Computed values

HSE06 gives Ag$_4$Al$_3$Ca$_2$Mg (space group P-4m2, #115) a bulk modulus of 57 GPa.